Calculations on a He(i)[0] center in hexagonal TiNi7 (#187) (Ni-rich limit, 24-atom supercell) with PBEsol yield a ΔEf of 4.4 eV.
Calculations on a Ru(Ir)[0] center (next to 6 La and 1 Ru) in rhombohedral La6RuIr2Rh (#146) (30-atom cell, μi = μi(pure element)) with HSE06 (remark: doubtful: it includes the strain energy of another functional's geometry) yield a ΔEf of 1.1 eV.
With PET-OMAD-S (machine-learned potential), we obtain for a V(Ca)[0] center in tetragonal CaLaY2Ru (#123) (30-atom cell, μi = μi(pure element)) a ΔEf of 1.3 eV.
With HSE06, we obtain for a neutral O vacancy (site 4 of 5) in Sc2AlNbO7 (Cm) (33-atom cell, from the pure elements) a ΔEf of 6.1 eV.
With vdW-DF-cx, we obtain for a Cr(W)[0] center (site 2 of 3) in trigonal W3CrCN3 (#156) (32-atom cell, μi = μi(pure element)) (remark: doubtful: it includes the strain energy of another functional's geometry) a ΔEf of -0.3 eV.
Calculations on a V(Y)[0] center in trigonal Y3IrAl3SnGe (#143) (27-atom cell, μi = μi(pure element)) with r2SCAN yield a ΔEf of 3.0 eV.
With r2SCAN+rVV10, we obtain for a V(Zn)[0] center in monoclinic Ba2ZnO2Cl2 (#12) (28-atom cell, μi = μi(pure element)) a ΔEf of 5.4 eV.
With PET-OMat-S+D3(BJ) (machine-learned potential), we obtain for a V(W)[0] center (site 3 of 4) in orthorhombic W2SSe3 (#25) (24-atom cell, μi = μi(pure element)) a ΔEf of 5.0 eV.
With r2SCAN, we obtain for a V(Sc)[0] center in rhombohedral Mg2ScAu4Al (#166) (32-atom cell, μi = μi(pure element)) a ΔEf of 2.4 eV.
Calculations on a V(Mg)[0] center in orthorhombic MgPd2As (#62) (32-atom cell, μi = μi(pure element)) with PET-MAD-S 1.6 (machine-learned potential) yield a ΔEf of 2.0 eV.
Calculations on a V(Hf)[0] center (site 3 of 3) in triclinic Hf3Sn2Se5Te5 (#1) (30-atom cell, μi = μi(pure element)) with rVV10 (remark: doubtful: the cell, or its vacuum, may be too small for this result) yield a ΔEf of 3.8 eV.
With HSE06, we obtain for a V(S)[0] center in rhombohedral CuSn2SeS3 (#166) (28-atom cell, μi = μi(pure element)) (remark: doubtful: it includes the strain energy of another functional's geometry) a ΔEf of 0.7 eV.
Calculations on a V(S)[0] center (site 6 of 8) in trigonal ZrNb2MoS8 (#156) (36-atom cell, μi = μi(pure element)) with r2SCAN (remark: doubtful: it includes the strain energy of another functional's geometry) yield a ΔEf of 3.0 eV.
With vdW-DF-cx, we obtain for a V(Se)[0] center (next to 3 Hf) in a sheet of Hf2TaSe6 (27-atom cell, μi = μi(pure element)) (remark: doubtful: it includes the strain energy of another functional's geometry) a ΔEf of 3.2 eV.
Calculations on a neutral Te vacancy (site 3 of 3) in MgZn5S3Te3 (P3m1) (36-atom cell, from the pure elements) with r2SCAN yield a ΔEf of 2.5 eV.
With r2SCAN, we obtain for a V(Ca)[0] center (next to 3 Al, 6 Ca and 5 Mg) in orthorhombic Ca3Mg2Al (#65) (36-atom cell, μi = μi(pure element)) (remark: doubtful) a ΔEf of 1.3 eV.
With HSE06, we obtain for a neutral Cu vacancy (next to 6 Cu, 5 La and 1 Zn) in La3Cu8Zn (P3m1) (36-atom cell, from the pure elements) (remark: doubtful: it includes the strain energy of another functional's geometry) a ΔEf of 0.8 eV.
Calculations on a neutral Se vacancy (site 1 of 2) in Sn5Se4 (P21/c) (36-atom cell, Sn-rich) with PET-OMat-S (machine-learned potential) yield a ΔEf of 0.6 eV.
With PBEsol, we obtain for a neutral Co-on-Pt antisite in Nb2CoPt (P4/mmm) (32-atom cell, from the pure elements) a ΔEf of 1.3 eV.
With LDA, we obtain for a Zn(Hg)[0] center in orthorhombic HgZn3STe3 (#38) (32-atom cell, μi = μi(pure element)) a ΔEf of -0.4 eV.
Calculations on a V(O)[0] center in a sheet of CaOCl (24-atom cell, μi = μi(pure element)) with HSE06 yield a ΔEf of 0.7 eV.
With rVV10, we obtain for a V(Ca)[0] center in trigonal Ca2CdI6 (#162) (27-atom cell, μi = μi(pure element)) a ΔEf of 6.3 eV.
With LDA, we obtain for a Se(Sn)[0] center in tetragonal Ag2CuSnSe4 (#121) (32-atom cell, μi = μi(pure element)) (remark: doubtful: it includes the strain energy of another functional's geometry) a ΔEf of 2.0 eV.
Calculations on a neutral Cl interstitial in Tl2MnGeCl6 (R-3) (30-atom cell, from the pure elements) with PBEsol (remark: not the ground state) yield a ΔEf of 0.0 eV.
With r2SCAN, we obtain for a V(Cl)[0] center in tetragonal RbScF2Cl2 (#123) (24-atom cell, μi = μi(pure element)) a ΔEf of 4.7 eV.
With r2SCAN, we obtain for a neutral S interstitial in La3CdAlS7 (P63) (24-atom cell, from the pure elements) a ΔEf of 1.4 eV.
Calculations on a V(O)[0] center (5-fold site) in monoclinic C2BiO3 (#12) (36-atom cell, μi = μi(pure element)) with OFR2 (remark: doubtful: it includes the strain energy of another functional's geometry) yield a ΔEf of 3.6 eV.
With HSE06, we obtain for a Fe(i)[0] center in tetragonal Ba2Fe2OSe2F2 (#139) (36-atom cell, μi = μi(pure element)) (remark: doubtful: it includes the strain energy of another functional's geometry) a ΔEf of 3.8 eV.
With SevenNet-l3i5 (machine-learned potential), we obtain for a neutral Fe vacancy (next to 4 Co and 4 Fe) in Fe3Co2 (I4/mmm) (25-atom cell, Fe-rich) a ΔEf of 2.3 eV.
With r2SCAN, we obtain for a neutral Ca vacancy in BaCaCu2Si2 (P-3m1) (24-atom cell, from the pure elements) (remark: doubtful: it includes the strain energy of another functional's geometry) a ΔEf of 4.1 eV.
With LAK, we obtain for a V(Zr)[0] center in cubic HfZrZn4 (#216) (24-atom cell, μi = μi(pure element)) (remark: doubtful: it includes the strain energy of another functional's geometry) a ΔEf of 1.5 eV.
Calculations on a V(N)[0] center (next to 2 Hf, 2 Nb and 2 Zr) in tetragonal Hf2ZrNbN4 (#123) (32-atom cell, μi = μi(pure element)) with OFR2 (remark: doubtful: it includes the strain energy of another functional's geometry) yield a ΔEf of 2.6 eV.